First-principles data

Q: What does HSE06 on r2SCAN+rVV10 geometries give for Zr-substituted perovskite PbTiO3 (4 Zr on Ti sites per 8 formula units) (one quasi-random realization, no residual stress) (remark: not checked against measurements)?
A: The energy relative to 0.5 perovskite PbTiO3 + 0.5 perovskite PbZrO3 is 73.0 meV per formula unit.